First-principles data

CuIn2Al2F15 (P21/c, no. 14); hybrid DFT (HSE06); calculated bandgap energy: 3.7 eV